DFT results

r2SCAN ΔSCF on r2SCAN+rVV10 geometries run on hydroxylated wurtzite ZnO(0001) with a bridging OH density of 5.6 × 10¹⁴ cm⁻², surface Zn atom (bonded to 3 O; 1.4 Å below the adsorbate-free surface's top heavy atom) beside intact adsorbed SiH4, coverage 0.92 × 10¹⁴ cm⁻² (remark: its lab check passed, but had no case like this; the slab has an unscreened polarization field; the slab's own field lowers the top's lines by roughly 0.2 eV against the substrate's; at best metastable, as a reacted form is lower; a bond of the surface opens) finished: ΔBE(Zn 2p3/2) vs. the substrate peak = 0.50 eV, initial-state contribution to the Zn 2p3/2 core-level shift relative to the substrate peak = 0.64 eV